Calculations on BeN4Si2Zn (I-4, No. 82) (temperature: 300, grain: 20, mass of: Zn, mass: 28.0) with Boltzmann equation in the hybrid HSE06, with Zn's mass set to 28 yield a κC/(κP + κC) at room temperature (phonon BTE, HSE06, mass substitution on one element) of 0.15 %, a HSE06-BTE ratio of four-phonon to total scattering for heat-conducting modes at room temperature, with the mass of one atomic species altered of 1.9 %, a MFP above which phonons carry half of the heat at room temperature (HSE06 Boltzmann transport, mass of one element altered) of 198.3 nm, a lattice thermal conductivity along the a axis at room temperature from the Boltzmann transport equation using HSE06, with the mass of one element altered of 73.59 W/(m·K), a κph,b (300 K, HSE06 BTE, modified mass for one atomic species) of 73.59 W/(m·K) and a lattice thermal conductivity along the c axis at room temperature (BTE, HSE06) with the atomic mass of one element altered of 90.56 W/(m·K).

With Boltzmann equation in the hybrid HSE06, with Sn's mass set to 300, we obtain for N4SnSr4 (P-1, No. 2) (temperature: 300, mass of: Sn, mass: 300.0) a κC/(κP + κC) at room temperature (phonon BTE, HSE06, mass substitution on one element) of 11.09 %, a HSE06-BTE ratio of four-phonon to total scattering for heat-conducting modes at room temperature, with the mass of one atomic species altered of 7.0 %, a MFP above which phonons carry half of the heat at room temperature (HSE06 Boltzmann transport, mass of one element altered) of 30.2 nm, a lattice thermal conductivity along the a axis at room temperature from the Boltzmann transport equation using HSE06, with the mass of one element altered of 3.10 W/(m·K), a κph,b (300 K, HSE06 BTE, modified mass for one atomic species) of 2.53 W/(m·K) and a lattice thermal conductivity along the c axis at room temperature (BTE, HSE06) with the atomic mass of one element altered of 2.37 W/(m·K).

With Boltzmann equation in the hybrid HSE06, with O's mass set to 32, we obtain for GaO4TlZn (R3m, No. 160) (temperature: 300, grain: 20, mass of: O, mass: 32.0) a κC/(κP + κC) at room temperature (phonon BTE, HSE06, mass substitution on one element) of 3.00 %, a HSE06-BTE ratio of four-phonon to total scattering for heat-conducting modes at room temperature, with the mass of one atomic species altered of 6.0 %, a MFP above which phonons carry half of the heat at room temperature (HSE06 Boltzmann transport, mass of one element altered) of 64.1 nm, a lattice thermal conductivity along the a axis at room temperature from the Boltzmann transport equation using HSE06, with the mass of one element altered of 11.04 W/(m·K), a κph,b (300 K, HSE06 BTE, modified mass for one atomic species) of 11.04 W/(m·K) and a lattice thermal conductivity along the c axis at room temperature (BTE, HSE06) with the atomic mass of one element altered of 7.09 W/(m·K).

With Boltzmann equation in the hybrid HSE06, with Tl's mass set to 39, we obtain for Te4TlY (P4/nbm, No. 125) (temperature: 300, mass of: Tl, mass: 39.0) a κC/(κP + κC) at room temperature (phonon BTE, HSE06, mass substitution on one element) of 13.73 %, a HSE06-BTE ratio of four-phonon to total scattering for heat-conducting modes at room temperature, with the mass of one atomic species altered of 13.7 %, a MFP above which phonons carry half of the heat at room temperature (HSE06 Boltzmann transport, mass of one element altered) of 13.7 nm, a lattice thermal conductivity along the a axis at room temperature from the Boltzmann transport equation using HSE06, with the mass of one element altered of 1.29 W/(m·K), a κph,b (300 K, HSE06 BTE, modified mass for one atomic species) of 1.29 W/(m·K) and a lattice thermal conductivity along the c axis at room temperature (BTE, HSE06) with the atomic mass of one element altered of 0.31 W/(m·K).

Calculations on Al2WO6 (P42/mnm) (temperature: 300, grain: 20, mass of: W, mass: 96.0) with Boltzmann equation in the hybrid HSE06, with W's mass set to 96 yield a κC/(κP + κC) at room temperature (phonon BTE, HSE06, mass substitution on one element) of 4.51 %, a HSE06-BTE ratio of four-phonon to total scattering for heat-conducting modes at room temperature, with the mass of one atomic species altered of 4.0 %, a MFP above which phonons carry half of the heat at room temperature (HSE06 Boltzmann transport, mass of one element altered) of 37.9 nm, a lattice thermal conductivity along the a axis at room temperature from the Boltzmann transport equation using HSE06, with the mass of one element altered of 15.25 W/(m·K), a κph,b (300 K, HSE06 BTE, modified mass for one atomic species) of 15.25 W/(m·K) and a lattice thermal conductivity along the c axis at room temperature (BTE, HSE06) with the atomic mass of one element altered of 13.08 W/(m·K).

With Boltzmann equation in the hybrid HSE06, with N's mass set to 100, we obtain for Zn2TaN3 (Cmc21) (temperature: 300, grain: 50, mass of: N, mass: 100.0) a κC/(κP + κC) at room temperature (phonon BTE, HSE06, mass substitution on one element) of 1.00 %, a HSE06-BTE ratio of four-phonon to total scattering for heat-conducting modes at room temperature, with the mass of one atomic species altered of 7.3 %, a MFP above which phonons carry half of the heat at room temperature (HSE06 Boltzmann transport, mass of one element altered) of 56.9 nm, a lattice thermal conductivity along the a axis at room temperature from the Boltzmann transport equation using HSE06, with the mass of one element altered of 13.52 W/(m·K), a κph,b (300 K, HSE06 BTE, modified mass for one atomic species) of 14.32 W/(m·K) and a lattice thermal conductivity along the c axis at room temperature (BTE, HSE06) with the atomic mass of one element altered of 18.81 W/(m·K).

Calculations on Ga2O7Si2 (C2/c, No. 15) (temperature: 300, mass of: O, mass: 64.0) with Boltzmann equation in the hybrid HSE06, with O's mass set to 64 yield a κC/(κP + κC) at room temperature (phonon BTE, HSE06, mass substitution on one element) of 5.96 %, a HSE06-BTE ratio of four-phonon to total scattering for heat-conducting modes at room temperature, with the mass of one atomic species altered of 10.8 %, a MFP above which phonons carry half of the heat at room temperature (HSE06 Boltzmann transport, mass of one element altered) of 79.7 nm, a lattice thermal conductivity along the a axis at room temperature from the Boltzmann transport equation using HSE06, with the mass of one element altered of 6.46 W/(m·K), a κph,b (300 K, HSE06 BTE, modified mass for one atomic species) of 6.24 W/(m·K) and a lattice thermal conductivity along the c axis at room temperature (BTE, HSE06) with the atomic mass of one element altered of 7.89 W/(m·K).

With Boltzmann equation in the hybrid HSE06, with U's mass set to 93, we obtain for UTiNb2O10 (Fddd) (temperature: 300, mass of: U, mass: 93.0) a κC/(κP + κC) at room temperature (phonon BTE, HSE06, mass substitution on one element) of 23.20 %, a HSE06-BTE ratio of four-phonon to total scattering for heat-conducting modes at room temperature, with the mass of one atomic species altered of 10.5 %, a MFP above which phonons carry half of the heat at room temperature (HSE06 Boltzmann transport, mass of one element altered) of 14.7 nm, a lattice thermal conductivity along the a axis at room temperature from the Boltzmann transport equation using HSE06, with the mass of one element altered of 4.14 W/(m·K), a κph,b (300 K, HSE06 BTE, modified mass for one atomic species) of 3.90 W/(m·K) and a lattice thermal conductivity along the c axis at room temperature (BTE, HSE06) with the atomic mass of one element altered of 3.06 W/(m·K).

With Boltzmann equation in the hybrid HSE06, with Ca's mass set to 160, we obtain for CaAl4O7 (C2/c) (temperature: 300, mass of: Ca, mass: 160.0) a κC/(κP + κC) at room temperature (phonon BTE, HSE06, mass substitution on one element) of 8.35 %, a HSE06-BTE ratio of four-phonon to total scattering for heat-conducting modes at room temperature, with the mass of one atomic species altered of 7.8 %, a MFP above which phonons carry half of the heat at room temperature (HSE06 Boltzmann transport, mass of one element altered) of 28.6 nm, a lattice thermal conductivity along the a axis at room temperature from the Boltzmann transport equation using HSE06, with the mass of one element altered of 5.90 W/(m·K), a κph,b (300 K, HSE06 BTE, modified mass for one atomic species) of 5.83 W/(m·K) and a lattice thermal conductivity along the c axis at room temperature (BTE, HSE06) with the atomic mass of one element altered of 8.81 W/(m·K).

With Boltzmann equation in the hybrid HSE06, with Mg's mass set to 65.4, we obtain for InMg2N4Sb (Pmn2_1, No. 31) (temperature: 300, mass of: Mg, mass: 65.4) a κC/(κP + κC) at room temperature (phonon BTE, HSE06, mass substitution on one element) of 0.32 %, a HSE06-BTE ratio of four-phonon to total scattering for heat-conducting modes at room temperature, with the mass of one atomic species altered of 3.7 %, a MFP above which phonons carry half of the heat at room temperature (HSE06 Boltzmann transport, mass of one element altered) of 215.2 nm, a lattice thermal conductivity along the a axis at room temperature from the Boltzmann transport equation using HSE06, with the mass of one element altered of 54.99 W/(m·K), a κph,b (300 K, HSE06 BTE, modified mass for one atomic species) of 40.36 W/(m·K) and a lattice thermal conductivity along the c axis at room temperature (BTE, HSE06) with the atomic mass of one element altered of 51.44 W/(m·K).

With Boltzmann equation in the hybrid HSE06, with Zn's mass set to 195.1, we obtain for ZnPtO3 (R-3) (temperature: 300, mass of: Zn, mass: 195.1) a κC/(κP + κC) at room temperature (phonon BTE, HSE06, mass substitution on one element) of 2.66 %, a HSE06-BTE ratio of four-phonon to total scattering for heat-conducting modes at room temperature, with the mass of one atomic species altered of 11.4 %, a MFP above which phonons carry half of the heat at room temperature (HSE06 Boltzmann transport, mass of one element altered) of 34.7 nm, a lattice thermal conductivity along the a axis at room temperature from the Boltzmann transport equation using HSE06, with the mass of one element altered of 9.34 W/(m·K), a κph,b (300 K, HSE06 BTE, modified mass for one atomic species) of 9.34 W/(m·K) and a lattice thermal conductivity along the c axis at room temperature (BTE, HSE06) with the atomic mass of one element altered of 4.92 W/(m·K).

Calculations on BeZnSi2As4 (I-42m) (temperature: 300, mass of: Si, mass: 72.6) with Boltzmann equation in the hybrid HSE06, with Si's mass set to 72.6 yield a κC/(κP + κC) at room temperature (phonon BTE, HSE06, mass substitution on one element) of 0.00 %, a HSE06-BTE ratio of four-phonon to total scattering for heat-conducting modes at room temperature, with the mass of one atomic species altered of 7.0 %, a MFP above which phonons carry half of the heat at room temperature (HSE06 Boltzmann transport, mass of one element altered) of 383.4 nm, a lattice thermal conductivity along the a axis at room temperature from the Boltzmann transport equation using HSE06, with the mass of one element altered of 37.90 W/(m·K), a κph,b (300 K, HSE06 BTE, modified mass for one atomic species) of 37.90 W/(m·K) and a lattice thermal conductivity along the c axis at room temperature (BTE, HSE06) with the atomic mass of one element altered of 30.17 W/(m·K).

With Boltzmann equation in the hybrid HSE06, with Se's mass set to 127.6, we obtain for stannite CuZn2GaSe4 (I-42m) (temperature: 300, grain: 20, mass of: Se, mass: 127.6) a κC/(κP + κC) at room temperature (phonon BTE, HSE06, mass substitution on one element) of 1.44 %, a HSE06-BTE ratio of four-phonon to total scattering for heat-conducting modes at room temperature, with the mass of one atomic species altered of 15.2 %, a MFP above which phonons carry half of the heat at room temperature (HSE06 Boltzmann transport, mass of one element altered) of 152.0 nm, a lattice thermal conductivity along the a axis at room temperature from the Boltzmann transport equation using HSE06, with the mass of one element altered of 9.68 W/(m·K), a κph,b (300 K, HSE06 BTE, modified mass for one atomic species) of 9.68 W/(m·K) and a lattice thermal conductivity along the c axis at room temperature (BTE, HSE06) with the atomic mass of one element altered of 10.89 W/(m·K).

Calculations on CdZn4O5 (P3m1) (temperature: 300, mass of: Cd, mass: 24.3) with Boltzmann equation in the hybrid HSE06, with Cd's mass set to 24.3 yield a κC/(κP + κC) at room temperature (phonon BTE, HSE06, mass substitution on one element) of 2.21 %, a HSE06-BTE ratio of four-phonon to total scattering for heat-conducting modes at room temperature, with the mass of one atomic species altered of 10.6 %, a MFP above which phonons carry half of the heat at room temperature (HSE06 Boltzmann transport, mass of one element altered) of 60.4 nm, a lattice thermal conductivity along the a axis at room temperature from the Boltzmann transport equation using HSE06, with the mass of one element altered of 25.08 W/(m·K), a κph,b (300 K, HSE06 BTE, modified mass for one atomic species) of 25.08 W/(m·K) and a lattice thermal conductivity along the c axis at room temperature (BTE, HSE06) with the atomic mass of one element altered of 15.36 W/(m·K).

Calculations on cubic BaSnO3 (Pm-3m) (temperature: 300, mass of: O, mass: 4.0) with Boltzmann equation in the hybrid HSE06, with O's mass set to 4 yield a κC/(κP + κC) at room temperature (phonon BTE, HSE06, mass substitution on one element) of 3.20 %, a HSE06-BTE ratio of four-phonon to total scattering for heat-conducting modes at room temperature, with the mass of one atomic species altered of 9.6 %, a MFP above which phonons carry half of the heat at room temperature (HSE06 Boltzmann transport, mass of one element altered) of 17.2 nm, a lattice thermal conductivity along the a axis at room temperature from the Boltzmann transport equation using HSE06, with the mass of one element altered of 12.81 W/(m·K), a κph,b (300 K, HSE06 BTE, modified mass for one atomic species) of 12.81 W/(m·K) and a lattice thermal conductivity along the c axis at room temperature (BTE, HSE06) with the atomic mass of one element altered of 12.81 W/(m·K).

Calculations on AgGaS4Zn2 (I-42m, No. 121) (temperature: 300, mass of: Ga, mass: 27.0) with Boltzmann equation in the hybrid HSE06, with Ga's mass set to 27 yield a κC/(κP + κC) at room temperature (phonon BTE, HSE06, mass substitution on one element) of 1.74 %, a HSE06-BTE ratio of four-phonon to total scattering for heat-conducting modes at room temperature, with the mass of one atomic species altered of 20.8 %, a MFP above which phonons carry half of the heat at room temperature (HSE06 Boltzmann transport, mass of one element altered) of 159.8 nm, a lattice thermal conductivity along the a axis at room temperature from the Boltzmann transport equation using HSE06, with the mass of one element altered of 5.58 W/(m·K), a κph,b (300 K, HSE06 BTE, modified mass for one atomic species) of 5.58 W/(m·K) and a lattice thermal conductivity along the c axis at room temperature (BTE, HSE06) with the atomic mass of one element altered of 4.63 W/(m·K).

Calculations on Mg2O3Zn (P-3m1, No. 164) (temperature: 300, mass of: Zn, mass: 24.3) with Boltzmann equation in the hybrid HSE06, with Zn's mass set to 24.3 yield a κC/(κP + κC) at room temperature (phonon BTE, HSE06, mass substitution on one element) of 3.00 %, a HSE06-BTE ratio of four-phonon to total scattering for heat-conducting modes at room temperature, with the mass of one atomic species altered of 11.0 %, a MFP above which phonons carry half of the heat at room temperature (HSE06 Boltzmann transport, mass of one element altered) of 21.2 nm, a lattice thermal conductivity along the a axis at room temperature from the Boltzmann transport equation using HSE06, with the mass of one element altered of 24.69 W/(m·K), a κph,b (300 K, HSE06 BTE, modified mass for one atomic species) of 24.69 W/(m·K) and a lattice thermal conductivity along the c axis at room temperature (BTE, HSE06) with the atomic mass of one element altered of 20.86 W/(m·K).

Calculations on BaGa2S6Si (P1, No. 1) (temperature: 300, mass of: Si, mass: 72.6) with Boltzmann equation in the hybrid HSE06, with Si's mass set to 72.6 yield a κC/(κP + κC) at room temperature (phonon BTE, HSE06, mass substitution on one element) of 15.00 %, a HSE06-BTE ratio of four-phonon to total scattering for heat-conducting modes at room temperature, with the mass of one atomic species altered of 15.0 %, a MFP above which phonons carry half of the heat at room temperature (HSE06 Boltzmann transport, mass of one element altered) of 14.0 nm, a lattice thermal conductivity along the a axis at room temperature from the Boltzmann transport equation using HSE06, with the mass of one element altered of 0.81 W/(m·K), a κph,b (300 K, HSE06 BTE, modified mass for one atomic species) of 0.89 W/(m·K) and a lattice thermal conductivity along the c axis at room temperature (BTE, HSE06) with the atomic mass of one element altered of 0.81 W/(m·K).

Calculations on Mg3S4Zn (Pmn2_1, No. 31) (temperature: 300, mass of: Zn, mass: 24.3) with Boltzmann equation in the hybrid HSE06, with Zn's mass set to 24.3 yield a κC/(κP + κC) at room temperature (phonon BTE, HSE06, mass substitution on one element) of 1.44 %, a HSE06-BTE ratio of four-phonon to total scattering for heat-conducting modes at room temperature, with the mass of one atomic species altered of 13.1 %, a MFP above which phonons carry half of the heat at room temperature (HSE06 Boltzmann transport, mass of one element altered) of 79.2 nm, a lattice thermal conductivity along the a axis at room temperature from the Boltzmann transport equation using HSE06, with the mass of one element altered of 26.84 W/(m·K), a κph,b (300 K, HSE06 BTE, modified mass for one atomic species) of 27.94 W/(m·K) and a lattice thermal conductivity along the c axis at room temperature (BTE, HSE06) with the atomic mass of one element altered of 26.99 W/(m·K).

With Boltzmann equation in the hybrid HSE06, with Cu's mass set to 16, we obtain for sulvanite-type Cu3S4Ta (P-43m, No. 215) (temperature: 300, mass of: Cu, mass: 16.0) a κC/(κP + κC) at room temperature (phonon BTE, HSE06, mass substitution on one element) of 1.68 %, a HSE06-BTE ratio of four-phonon to total scattering for heat-conducting modes at room temperature, with the mass of one atomic species altered of 9.9 %, a MFP above which phonons carry half of the heat at room temperature (HSE06 Boltzmann transport, mass of one element altered) of 104.7 nm, a lattice thermal conductivity along the a axis at room temperature from the Boltzmann transport equation using HSE06, with the mass of one element altered of 7.88 W/(m·K), a κph,b (300 K, HSE06 BTE, modified mass for one atomic species) of 7.88 W/(m·K) and a lattice thermal conductivity along the c axis at room temperature (BTE, HSE06) with the atomic mass of one element altered of 7.88 W/(m·K).

With Boltzmann equation in the hybrid HSE06, with Li's mass set to 23, we obtain for BLiMgN2 (I-4m2, No. 119) (temperature: 300, mass of: Li, mass: 23.0) a κC/(κP + κC) at room temperature (phonon BTE, HSE06, mass substitution on one element) of 0.79 %, a HSE06-BTE ratio of four-phonon to total scattering for heat-conducting modes at room temperature, with the mass of one atomic species altered of 12.1 %, a MFP above which phonons carry half of the heat at room temperature (HSE06 Boltzmann transport, mass of one element altered) of 68.6 nm, a lattice thermal conductivity along the a axis at room temperature from the Boltzmann transport equation using HSE06, with the mass of one element altered of 26.55 W/(m·K), a κph,b (300 K, HSE06 BTE, modified mass for one atomic species) of 26.55 W/(m·K) and a lattice thermal conductivity along the c axis at room temperature (BTE, HSE06) with the atomic mass of one element altered of 19.26 W/(m·K).

Calculations on OPYZn (R-3m, No. 166) (temperature: 300, mass of: Y, mass: 140.9) with Boltzmann equation in the hybrid HSE06, with Y's mass set to 140.9 yield a κC/(κP + κC) at room temperature (phonon BTE, HSE06, mass substitution on one element) of 2.80 %, a HSE06-BTE ratio of four-phonon to total scattering for heat-conducting modes at room temperature, with the mass of one atomic species altered of 6.0 %, a MFP above which phonons carry half of the heat at room temperature (HSE06 Boltzmann transport, mass of one element altered) of 51.1 nm, a lattice thermal conductivity along the a axis at room temperature from the Boltzmann transport equation using HSE06, with the mass of one element altered of 8.14 W/(m·K), a κph,b (300 K, HSE06 BTE, modified mass for one atomic species) of 8.14 W/(m·K) and a lattice thermal conductivity along the c axis at room temperature (BTE, HSE06) with the atomic mass of one element altered of 4.99 W/(m·K).

Calculations on pyrochlore Nd2O7Pt2 (temperature: 300, mass of: Pt, mass: 118.7) with Boltzmann equation in the hybrid HSE06, with Pt's mass set to 118.7 yield a κC/(κP + κC) at room temperature (phonon BTE, HSE06, mass substitution on one element) of 3.90 %, a HSE06-BTE ratio of four-phonon to total scattering for heat-conducting modes at room temperature, with the mass of one atomic species altered of 6.1 %, a MFP above which phonons carry half of the heat at room temperature (HSE06 Boltzmann transport, mass of one element altered) of 187.3 nm, a lattice thermal conductivity along the a axis at room temperature from the Boltzmann transport equation using HSE06, with the mass of one element altered of 13.59 W/(m·K), a κph,b (300 K, HSE06 BTE, modified mass for one atomic species) of 13.59 W/(m·K) and a lattice thermal conductivity along the c axis at room temperature (BTE, HSE06) with the atomic mass of one element altered of 13.59 W/(m·K).

Calculations on α-AlF3 (R-3c) (temperature: 300, mass of: Al, mass: 114.8) with Boltzmann equation in the hybrid HSE06, with Al's mass set to 114.8 yield a κC/(κP + κC) at room temperature (phonon BTE, HSE06, mass substitution on one element) of 3.10 %, a HSE06-BTE ratio of four-phonon to total scattering for heat-conducting modes at room temperature, with the mass of one atomic species altered of 8.5 %, a MFP above which phonons carry half of the heat at room temperature (HSE06 Boltzmann transport, mass of one element altered) of 12.6 nm, a lattice thermal conductivity along the a axis at room temperature from the Boltzmann transport equation using HSE06, with the mass of one element altered of 10.59 W/(m·K), a κph,b (300 K, HSE06 BTE, modified mass for one atomic species) of 10.59 W/(m·K) and a lattice thermal conductivity along the c axis at room temperature (BTE, HSE06) with the atomic mass of one element altered of 13.14 W/(m·K).